Calculated properties

AlInB6N8 (space group Cm, #8) by PBEsol => alloy formation enthalpy from the Pm parent compounds AlB3N4 and InB3N4 17.48 meV/atom